Calculated properties

According to r2SCAN, a (001) slab of Nb3Al2C (P4132, #213) (t_film = 5.3 Å) has a work function of 3.79 eV.
According to r2SCAN, a (001) slab of Ti2TaW2Mo4 (C2/m, #12) (t_film = 13.4 Å) has a work function of 4.58 eV.
At the r2SCAN level, the (10-10) surface of Sc3PtGa5 (P-62m) (22.9 Å film) shows a work function of 3.79 eV.
According to PBEsol, a (11-20) slab of IrCo2AgAl4 (R-3m, #166) (t_film = 6.3 Å) has a work function of 4.90 eV.
At the vdW-DF-C09 level, the (001) surface of Nb2B3 (Cmcm) (9.3 Å film) shows a work function of 4.13 eV.
At the HSE06 level, a (101) slab of BaScAs (P4/nmm, #129) (t_film = 4.0 Å) shows a work function of 3.07 eV.
At the PBEsol level, a (110) slab of HfTaW2Si2 (Fmm2, #42) (t_film = 4.4 Å) shows a work function of 4.09 eV.
At the N12 level, a (11-20) slab of Mo2GaC (R3m, #160) (t_film = 9.0 Å) shows a work function of 3.74 eV.
At the PBEsol level, a (001) slab of Ag3Cu (P4/nmm, #129) (t_film = 15.3 Å) shows a work function of 4.33 eV.
According to r²SCAN+D3(BJ), a sheet of TaWS3Se (Cm, #8) (N = 3 layers) (remark: doubtful) has a work function of 6.00 eV.
According to HSE06, a (110) slab of WRuGe2 (Fm-3m, #225) (t_film = 8.6 Å) has a work function of 4.48 eV.
At the HSE06 level, a (100) slab of V10Mn (C2/m, #12) (t_film = 13.7 Å) shows a work function of 3.86 eV.